{"formula": "Hf2N4NbZr", "sg": "Pmm2", "case": "neutral Nb antisite on the Hf site (site 2 of 2), calculated in a cell of 32 atoms", "xc": "DFT-PBEsol", "electronic density of states near the Fermi level (within about 0.4 eV) [states/eV per atom]": 0.329}
{"formula": "Pd2Ta5", "sg": "I4/mmm", "xc": "DFT-HSE06", "electronic density of states near the Fermi level (within about 0.4 eV) [states/eV per atom]": 0.671}
{"formula": "C8Nb2Si3W3", "sg": "P3m1", "case": "Ga at the Si position (site 1 of 3), 8.33% Ga doping", "xc": "DFT-HSE06", "remark": "doubtful: the cell isn't fully relaxed", "electronic density of states near the Fermi level (within about 0.4 eV) [states/eV per atom]": 0.307}
{"formula": "Co5Mo", "sg": "P-62m", "case": "Pt at the Co position (next to 9 Co and 3 Mo), substituted fraction x = 1/30", "xc": "DFT-r2SCAN", "remark": "doubtful", "electronic density of states near the Fermi level (within about 0.4 eV) [states/eV per atom]": 0.998, "spin polarization P close to the Fermi level [%]": -35.01, "largest atomic spin magnetic moment [μB]": 1.656}
{"formula": "B6Cr5", "sg": "Cmmm", "xc": "rev-vdW-DF2", "electronic density of states near the Fermi level (within about 0.4 eV) [states/eV per atom]": 0.665}
{"formula": "Mo3Nb2", "sg": "R-3m", "case": "neutral interstitial B atom, calculated in a cell of 35 atoms", "xc": "r²SCAN+rVV10+SOC", "electronic density of states near the Fermi level (within about 0.4 eV) [states/eV per atom]": 0.532}
{"formula": "Ni6Se2Sn", "sg": "Cm", "case": "In at the Sn position, substituted fraction x = 1/4", "xc": "SOGGA", "electronic density of states near the Fermi level (within about 0.4 eV) [states/eV per atom]": 0.736}
{"formula": "Au3Ba2Ge4Mg", "sg": "P-4m2", "xc": "SOGGA", "electronic density of states near the Fermi level (within about 0.4 eV) [states/eV per atom]": 0.380}
{"formula": "FeTa2V", "sg": "P4/mmm", "xc": "DFT-r2SCAN", "remark": "doubtful", "electronic density of states near the Fermi level (within about 0.4 eV) [states/eV per atom]": 0.759, "spin polarization P close to the Fermi level [%]": -14.17, "largest atomic spin magnetic moment [μB]": 1.436}
{"formula": "Ni4Pd5", "sg": "Immm", "case": "Cu at the Ni position, 25% Cu doping", "xc": "DFT-PBEsol", "electronic density of states near the Fermi level (within about 0.4 eV) [states/eV per atom]": 1.402, "spin polarization P close to the Fermi level [%]": -48.77, "net magnetic moment of the simulation cell (spin only) [μB]": 3.555, "largest atomic spin magnetic moment [μB]": 0.830}
{"formula": "Cu8Ni4Y", "sg": "C2/m", "case": "neutral missing Cu atom (10-fold site), calculated in a cell of 26 atoms", "xc": "DFT-HSE06", "electronic density of states near the Fermi level (within about 0.4 eV) [states/eV per atom]": 0.344}
{"formula": "CNNbW", "sg": "Cm", "case": "neutral missing W atom (site 2 of 2), calculated in a cell of 24 atoms", "xc": "DFT-HSE06", "electronic density of states near the Fermi level (within about 0.4 eV) [states/eV per atom]": 0.215}